gaseous RhMeF2, name: difluoro(methyl)rhodium
functional: ωB97M-V//ωB97X-D3(BJ)
ground-state spin multiplicity (2S + 1): 3

N-covered Mo(100) at a coverage of 15.2 N atoms/nm², starting from the clean surface, reaction NH3(g) → N(surface) + 3/2 H2(g), 0.79 nm² cell
functional: r2SCAN+rVV10
remark: this method missed its lab check; a rebuilt layer, which a real surface needn't reach; r2SCAN+rVV10's magnetism here may be an artefact
average ΔE of reaction over the coverage range from zero to the present coverage: -0.60 eV

the aqueous cleavage of the Si-N bond of Si(OSiH3)3-NHSiH3 (a cluster model of silicon oxynitride) by HF with H3O⁺, 3 further explicit waters, etchant at 1 mol/L, its parts already together, associative path
functional: ωB97M-V/C-PCM//B3LYP-D4
remark: this method missed its lab check; the change with temperature is unreliable; ωB97M-V's Si-N barriers are far below those from measured etch rates
base-10 logarithm of the per-bond Eyring rate in s⁻¹ at 80 °C and a pre-associated etchant concentration of 1 mol L⁻¹: 6.5

InGaZnO4 (P2/m), Zn on Ga's site next to a vacancy of O, with its cations ordered, in its lowest form at each charge
functional: DFT-r2SCAN
remark: not checked against measurements
minimum eigenvalue of the elastic dipole tensor P(q = +1), electron chemical potential at the VBM (positive for a defect that expands the host): 3.6 eV
elastic dipole tensor, middle principal component, q = +1, E$_{F}$ at VBM, positive if the defect expands the lattice: 4.4 eV
largest principal value of the elastic dipole tensor in charge state +1 with the Fermi level at the VBM (positive for lattice expansion): 7.6 eV